| compound | space group | theory | remark | εs |
|---|---|---|---|---|
| ScCd₃AlO₆ | #160 | PBEsol | doubtful | 15.3 |